Sn3Ge8Si [Pmm2], neutral missing tin atom (VSn) (next to 4 Ge), vs. pure elements, 24 atoms/cell
functional: LAK
remark: doubtful: it includes the strain energy of another functional's geometry
E_form: 2.40 eV

Pd5AuIn3 [P63/mcm], neutral missing gold atom (VAu), vs. pure elements, 36 atoms/cell
functional: MS-PBEl
remark: doubtful: it includes the strain energy of another functional's geometry
E_form: 0.99 eV

TiNb [I4/mmm], neutral antisite niobium on the titanium sublattice (NbTi) (next to 6 Nb and 8 Ti), Ti-rich limit, 32-atom supercell
functional: PET-MAD-S 1.6 (machine-learned potential)
E_form: -0.34 eV

Ta2MoN3 [Pmc21], neutral missing nitrogen atom (VN) (next to 4 Mo and 1 Ta), vs. pure elements, 24 atoms/cell
functional: r²SCAN
E_form: 0.66 eV